{"compound": "ZnSc2SnN4", "space_group": "Pm", "method": "LAK", "mean electron effective mass [m_e]": 0.22}
{"compound": "Co3GeNiSi", "space_group": "Pmn2_1", "method": "PBEsol+DMFT", "largest lasting moment of a d shell in the paramagnet [μB]": 0.349, "largest instantaneous moment of a d shell [μB]": 1.421, "mass enhancement of the quasiparticles": 1.605}
{"compound": "Al2Ba3GaIr3Sr3", "space_group": "Cm", "method": "PBEsol", "bulk modulus [GPa]": 24}
{"compound": "B2MoNi", "space_group": "P2_1/m", "method": "r2SCAN+rVV10", "formation energy [eV/atom]": -0.37}
{"compound": "Sc6PAs5", "space_group": "C2/m", "method": "PBEsol", "bulk modulus [GPa]": 95}
{"compound": "Sc2Bi2Sb2Te9", "space_group": "Cm", "system": "sheet, 1 layer", "method": "HSE03", "calculated band gap [eV]": 1.27}
{"compound": "Au8Ga2Sb", "space_group": "C2/m", "method": "r2SCAN", "bulk modulus [GPa]": 84}
{"compound": "(100)-oriented GaNiV4 surface", "space_group": "Cmmm", "system": "slab thickness = 9.8 Å", "method": "HISS", "calculated band gap [eV]": 0.00}
{"compound": "(100)-oriented CaCs2I4 surface", "space_group": "I4/mmm", "system": "slab thickness = 9.1 Å", "method": "HSE06", "mean distance to the nearest neighbour [Å]": 3.301, "distance between the film's outermost nuclei [Å]": 6.776, "shortest distance between two atoms [Å]": 3.032}
{"compound": "AgCo2Rh", "space_group": "P3m1", "system": "Zn substitutional on Co (next to 9 Co and 3 Rh), on 1 of 18 sublattice sites", "method": "r2SCAN+rVV10", "remark": "doubtful: it includes the strain energy of another functional's geometry", "substitution energy [eV]": -0.22}
{"compound": "N2OTaY", "space_group": "Pnma", "method": "PBEsol", "volume [Å³/atom]": 12.1}
{"compound": "N2Pd9Te16", "space_group": "R3m", "system": "large pair separation", "method": "HISS", "remark": "doubtful: it includes the strain energy of another functional's geometry", "interaction energy of the pair (negative for attraction) [eV]": -0.098}
{"compound": "Nb2TiMoC4", "space_group": "I-4m2", "system": "Ag substituting for Mo, 1 in 4", "method": "PET-OMat-S (machine-learned potential)", "substitution energy [eV]": 4.14}
{"compound": "OII-HfO2", "system": "Ti substitutional on Hf, on 1 of 16 sublattice sites", "method": "HSE06", "substitution energy [eV]": 1.94}
{"compound": "PtCu4", "space_group": "I4/m", "system": "(001) surface, 3.7 Å film", "method": "r2SCAN", "mean distance to the nearest neighbour [Å]": 2.505, "distance between the film's outermost nuclei [Å]": 1.743, "shortest distance between two atoms [Å]": 2.496}
{"compound": "Al7CaCu2Y2", "space_group": "C2/m", "system": "neutral Y vacancy, relative to the pure elements, supercell of 36 atoms", "method": "PBEsol", "formation energy [eV]": 2.84}